monoclinic VHP$_2$O$_7$ (space group P2$_1$, #4) by r2SCAN+U shifted to the HSE06 gap => principal refractive index at 589 nm (axis inclined 23° to c) 1.62, principal refractive index at 589 nm (44° from a) 1.68, refractive index n along [010] at λ = 589 nm 1.71
monoclinic C$_8$H$_9$F$_2$N$_3$O$_4$ (space group P2$_1$, #4) by r2SCAN+rVV10 shifted to the HSE06 gap => principal refractive index at 589 nm (35° from a) 1.58, refractive index n along [010] at λ = 589 nm 1.73, principal refractive index at 589 nm (axis inclined 23° to c) 1.76
triclinic C$_{32}$H$_{30}$Mn$_2$N$_2$O$_{10}$ (space group P$\bar{1}$, #2) by r2SCAN+rVV10 shifted to the HSE06 gap => real part of the refractive index at 589 nm with the electric field 32° off the b axis 1.57, principal refractive index at 589 nm (6° from a) 1.82, principal refractive index at 589 nm (axis inclined 24° to c) 1.94
orthorhombic RbBa$_2$BiO$_5$ (space group Immm, #71) by r2SCAN shifted to the HSE06 gap => refractive index at 589 nm for light polarized along a 2.00, refractive index n along [010] at λ = 589 nm 2.01, n (E ∥ c, λ = 589 nm) 2.08
monoclinic Rb$_3$Nb$_2$AsSe$_{11}$ (space group Cc, #9) by r2SCAN+rVV10 shifted to the HSE06 gap => refractive index n along [010] at λ = 589 nm 2.99, principal refractive index at 589 nm (axis inclined 39° to c) 3.17, principal refractive index at 589 nm (29° from a) 3.63
orthorhombic Mg$_2$CrN$_3$ (space group Cmc2$_1$, #36) by r2SCAN shifted to the HSE06 gap => refractive index at 589 nm for light polarized along a 3.16, refractive index n along [010] at λ = 589 nm 2.72, n (E ∥ c, λ = 589 nm) 2.56
Tl2PuCl6 (space group C2/m) by r2SCAN+rVV10 shifted to the HSE06 gap => refractive index n along [010] at λ = 589 nm 1.99, principal refractive index at 589 nm (8° from a) 2.00, n (λ = 589 nm, E nearly ⊥ ab) 2.06
orthorhombic Ca$_2$Ru$_2$O$_7$ (space group Ima2, #46) by r2SCAN shifted to the HSE06 gap => refractive index at 589 nm for light polarized along a 3.58, refractive index n along [010] at λ = 589 nm 3.26, n (E ∥ c, λ = 589 nm) 3.46
Li4 S4 U1 (space group #12) by r2SCAN shifted to the HSE06 gap => principal refractive index at 589 nm (20° from a) 2.06, principal refractive index at 589 nm (axis inclined 55° to c) 2.12, refractive index n along [010] at λ = 589 nm 2.34
triclinic C$_{16}$H$_{16}$CuN$_2$O$_{10}$ (space group P$\bar{1}$, #2) by r2SCAN+rVV10 shifted to the HSE06 gap => real part of the refractive index at 589 nm with the electric field 34° off the b axis 1.49, principal refractive index at 589 nm (36° from a) 1.90, principal refractive index at 589 nm (axis inclined 20° to c) 2.28
TlTaOCl4 (space group C2) by r2SCAN+rVV10 shifted to the HSE06 gap => refractive index along a* (λ = 589 nm) 2.15, refractive index n along [010] at λ = 589 nm 2.17, n (E ∥ c, λ = 589 nm) 2.29
orthorhombic Ba$_2$HgS$_5$ (space group Pnma, #62) by r2SCAN+rVV10 shifted to the HSE06 gap => refractive index at 589 nm for light polarized along a 2.42, refractive index n along [010] at λ = 589 nm 2.41, n (E ∥ c, λ = 589 nm) 2.28
rhombohedral Cs$_2$Ba(SeO$_3$)$_2$ (space group R$\bar{3}$m, #166) by r2SCAN shifted to the HSE06 gap => ordinary index n$_o$ at 589 nm (E ⊥ c) 1.79, n (E ∥ c, λ = 589 nm) 1.67
CsPrHgSe3 (space group Cmcm) by r2SCAN+rVV10 shifted to the HSE06 gap => refractive index at 589 nm for light polarized along a 2.71, refractive index n along [010] at λ = 589 nm 2.54, n (E ∥ c, λ = 589 nm) 2.78
trigonal ZnC$_2$O$_4$·4H$_2$O (space group P3$_1$21, #152) by r2SCAN+rVV10 shifted to the HSE06 gap => ordinary index n$_o$ at 589 nm (E ⊥ c) 1.52, n (E ∥ c, λ = 589 nm) 1.53
perovskite LuCrO$_3$ by r2SCAN+U shifted to the HSE06 gap => refractive index at 589 nm for light polarized along a 2.18, refractive index n along [010] at λ = 589 nm 2.14, n (E ∥ c, λ = 589 nm) 2.16
monoclinic Bi$_7$O$_5$F$_{11}$ (space group C2, #5) by r2SCAN shifted to the HSE06 gap => refractive index n along [010] at λ = 589 nm 1.98, principal refractive index at 589 nm (12° from a) 2.02, principal refractive index at 589 nm (axis inclined 18° to c) 2.08
monoclinic La(SeO$_3$)F (space group P2$_1$/c, #14) by r2SCAN shifted to the HSE06 gap => principal refractive index at 589 nm (18° from a) 1.82, refractive index n along [010] at λ = 589 nm 1.86, principal refractive index at 589 nm (axis inclined 11° to c) 1.89
trigonal Pm$_2$TeS$_2$ (space group P$\bar{3}$m1, #164) by r2SCAN+rVV10 shifted to the HSE06 gap => ordinary index n$_o$ at 589 nm (E ⊥ c) 2.88, n (E ∥ c, λ = 589 nm) 2.81
monoclinic RbCeTiS$_4$ (space group P2$_1$/m, #11) by r2SCAN+rVV10 shifted to the HSE06 gap => n (λ = 589 nm, E nearly ⊥ ab) 2.12, refractive index n along [010] at λ = 589 nm 2.16, principal refractive index at 589 nm (3° from a) 2.27
SrPdBr4 (space group I-4m2) by r2SCAN+rVV10 shifted to the HSE06 gap => ordinary index n$_o$ at 589 nm (E ⊥ c) 2.18, n (E ∥ c, λ = 589 nm) 1.78
C5H5N3O (space group P21/c) by r2SCAN+rVV10 shifted to the HSE06 gap => principal refractive index at 589 nm (22° from a) 1.58, refractive index n along [010] at λ = 589 nm 1.86, principal refractive index at 589 nm (axis inclined 34° to c) 1.91
monoclinic Cs$_2$CdZn$_2$O$_4$ (space group C2/m, #12) by r2SCAN shifted to the HSE06 gap => n (λ = 589 nm, E nearly ⊥ ab) 1.96, principal refractive index at 589 nm (8° from a) 2.01, refractive index n along [010] at λ = 589 nm 2.04
Sr3ZnTa2O9 (space group P-3m1) by r2SCAN shifted to the HSE06 gap => ordinary index n$_o$ at 589 nm (E ⊥ c) 2.04, n (E ∥ c, λ = 589 nm) 2.03
triclinic Al(NH$_3$)$_3$Cl$_3$ (space group P$\bar{1}$, #2) by r2SCAN+rVV10 shifted to the HSE06 gap => principal refractive index at 589 nm (39° from a) 1.66, principal refractive index at 589 nm (axis inclined 42° to c) 1.66, real part of the refractive index at 589 nm with the electric field 9° off the b axis 1.67
monoclinic K$_2$PaU$_2$Se$_6$ (space group C2/m, #12) by r2SCAN+rVV10 shifted to the HSE06 gap => refractive index n along [010] at λ = 589 nm 1.88, principal refractive index at 589 nm (7° from a) 1.98, n (λ = 589 nm, E nearly ⊥ ab) 2.28
Tl2ZnBr4 (space group P21/m) by r2SCAN shifted to the HSE06 gap+SOC => refractive index n along [010] at λ = 589 nm 2.13, refractive index at 589 nm for light polarized almost perpendicular to the bc plane 2.18, principal refractive index at 589 nm (axis inclined 7° to c) 2.26
tetragonal K$_2$Cu$_2$TiS$_4$ (space group P4$_2$/mcm, #132) by r2SCAN shifted to the HSE06 gap => ordinary index n$_o$ at 589 nm (E ⊥ c) 2.54, n (E ∥ c, λ = 589 nm) 2.29
triclinic Rb$_2$UO$_2$Cl$_4$·2H$_2$O (space group P$\bar{1}$, #2) by r2SCAN shifted to the HSE06 gap+SOC => refractive index at 589 nm for light polarized along a 1.64, real part of the refractive index at 589 nm with the electric field 50° off the b axis 1.65, principal refractive index at 589 nm (axis inclined 37° to c) 1.67
orthorhombic AgGaP$_2$S$_6$ (space group Pbca, #61) by r2SCAN+rVV10 shifted to the HSE06 gap => refractive index at 589 nm for light polarized along a 2.41, refractive index n along [010] at λ = 589 nm 2.58, n (E ∥ c, λ = 589 nm) 2.45
hexagonal SrCaSe$_2$ (space group P6$_3$/mmc, #194) by r2SCAN+rVV10 shifted to the HSE06 gap => ordinary index n$_o$ at 589 nm (E ⊥ c) 2.31, n (E ∥ c, λ = 589 nm) 2.38
CaCrH5 (space group Pnma) by r2SCAN shifted to the HSE06 gap => refractive index at 589 nm for light polarized along a 2.60, refractive index n along [010] at λ = 589 nm 2.84, n (E ∥ c, λ = 589 nm) 2.79